Computed values

r²SCAN+rVV10 gives the reaction [C3H8N]* + HfCl4 → Cl* + [C3H8N]HfCl3* at a full inhibitor layer of trimethylamine (bound by NMe3 → C3H8N* + ½ H2; 3.2 per nm²) on bare Ru(0001) (1.57 nm² cell) (remark: not checked against measurements; the top may be a constrained point on the way into the layer) a transition-state level, with the zero of energy at the separated reactants of -0.20 eV.

HSE06-D3(BJ)//r²SCAN+rVV10 predicts that the reaction Ru(tmm)(CO)3 → Ru(tmm)(CO)2* + CO (Ru(tmm)(CO)3 = tricarbonyl(trimethylenemethane)ruthenium) at a full inhibitor layer of butylphosphonic acid (bound by BuPO3H2 + OH* → PC4H10O3* + H2O; 3.3 per nm²), less one molecule per cell, on OH-terminated amorphous HfO2 (6.7 OH nm⁻²) (1.19 nm² periodic slab model) (remark: not checked against measurements; an unconfirmed saddle; one patch of a glass that a learned potential made) has a transition-state level, with the zero of energy at the separated reactants of 1.33 eV, a barrier height measured from the adsorbed state of 2.18 eV and an ETS(inhibited) − ETS(uninhibited), each at its best site of 0.61 eV.

HSE06-D3(BJ)//r²SCAN+rVV10 gives the reaction [C2F3O2]* + MoO2Cl2 → Cl* + [C2F3O2]MoO2Cl at a full inhibitor layer of CF3COOH (bound by CF3COOH + NH2* → C2O2F3* + NH3; 3.4 per nm²), less one molecule per cell, on amorphous Si3N4 with 4.3 NH2 and 4.3 NH per nm² (1.16 nm² cell) (remark: not checked against measurements; its edge-sharing tetrahedra may be unusually reactive; one patch of a glass that a learned potential made; the slab has a lower form) a transition-state level, with the zero of energy at the separated reactants of 0.93 eV, a barrier height measured from the adsorbed state of 1.96 eV, a reaction energy before product desorption, relative to the separated reactants of 0.01 eV and an energy of the separated products relative to the separated reactants of 0.60 eV.

r²SCAN+rVV10 predicts that the reaction Hf(NMe2)4 → C8H23HfN4* + H* (by C-H scission; Hf(NMe2)4 = tetrakis(dimethylamido)hafnium) at a full inhibitor layer of butanal (bound by butanal → C4H7O* + ½ H2; 5.9 per nm²), less one molecule per cell, on clean (110) surface of molybdenum (1.54 nm² periodic slab model) (remark: not checked against measurements) has a transition-state level, with the zero of energy at the separated reactants of 1.42 eV, a barrier height measured from the adsorbed state of 2.19 eV and an ETS(inhibited) − ETS(uninhibited), each at its best site of 4.67 eV.

optB88-vdW//r²SCAN+rVV10 gives the reaction Ru(EtCp)2 → Ru(EtCp)* + EtCp* (Ru(EtCp)2 = bis(ethylcyclopentadienyl)ruthenium) at a full inhibitor layer of ethanol (bound by EtOH → C2H5O* + ½ H2; 6.7 per nm²) on clean (110) surface of tungsten (1.48 nm² periodic slab model) (remark: not checked against measurements; from a constrained structure, not a true saddle; the inhibitors move aside, over an unknown barrier) a transition-state level, with the zero of energy at the separated reactants of 7.04 eV, a barrier height measured from the adsorbed state of 7.87 eV and an ETS(inhibited) − ETS(uninhibited), each at its best site of 9.80 eV.

ωB97M-V//r²SCAN+rVV10 with a CCSD(T) cluster correction predicts that the reaction OH* + BuSH → SBu* + H2O (BuSH = butanethiol) on OH-terminated amorphous SiO2 (4.1 OH nm⁻²) (1.45 nm² periodic slab model) (remark: r2SCAN+rVV10 missed its lab check on barriers; one patch of a glass that a learned potential made; the slab has a lower form) has a transition-state level, with the zero of energy at the separated reactants of 0.90 eV.

HSE06-D3(BJ)//r²SCAN+rVV10 predicts that the reaction O-H* + MoCl5 → O-MoCl4* + HCl at a full inhibitor layer of benzenethiol (bound by PhSH + OH* → C6H5S* + H2O; 2.7 per nm²) on amorphous Al2O3 with 7.2 OH per nm² (1.11 nm² cell) (remark: not checked against measurements; from a constrained structure, not a true saddle; one patch of a glass that a learned potential made; the slab has a lower form) has a transition-state level, with the zero of energy at the separated reactants of -0.44 eV, a barrier height measured from the adsorbed state of 1.40 eV and an ETS(inhibited) − ETS(uninhibited), each at its best site of 1.01 eV.

r²SCAN+rVV10 predicts that the reaction Ta(NMe2)5 → Ta(NMe2)4* + NMe2* (Ta(NMe2)5 = pentakis(dimethylamido)tantalum) at a full inhibitor layer of butanethiol (bound by BuSH → C4H9S* + ½ H2; 6.1 per nm²) on clean (111) surface of copper (1.48 nm² periodic slab model) (remark: not checked against measurements; a higher saddle may lie on the way; a surface atom is drawn up, over an unknown barrier; from a constrained structure, not a true saddle) has a transition-state level, with the zero of energy at the separated reactants of 2.98 eV, a barrier height measured from the adsorbed state of 3.48 eV and an ETS(inhibited) − ETS(uninhibited), each at its best site of 3.08 eV.

rev-vdW-DF2//r²SCAN+rVV10 gives the reaction [C2H3O2]* + MoO2Cl2 → Cl* + [C2H3O2]MoO2Cl* at a full inhibitor layer of acetic acid (bound by AcOH + OH* → C2H3O2* + H2O; 5.7 per nm²) on wurtzite CoO(0001) with 5.7 bridging OH per nm² (a model of native cobalt oxide) (1.40 nm² periodic slab model) (remark: not checked against measurements; from a constrained structure, not a true saddle; this method nearly closes the oxide's gap) a transition-state level, with the zero of energy at the separated reactants of -0.30 eV.

ωB97M-V//r²SCAN+rVV10 predicts that the reaction N-H* + MoOF4 → N-MoF4(OH)* on AlN(0001), with NH2 on three in four of the top Al atoms and NH3 on the rest (1.00 nm² cell) (remark: r2SCAN+rVV10 missed its lab check on barriers; a lower path may exist; other bonds change too; the polar slab has an unscreened field) has a transition-state level, with the zero of energy at the separated reactants of -0.01 eV.